DFT results

Mg/Ti co-substituted AlN in the layered hexagonal phase, kept flat, with cation-site fractions of 16.7% and 16.7%, respectively, in-plane lattice fixed to that of wurtzite (0001) at -2% biaxial strain, one Al32Mg8Ti8N48 special quasirandom structure / GGA-PBEsol (remark: not checked against measurements) / unit-cell dimension a: 3.129 Å / c-axis lattice parameter: 4.494 Å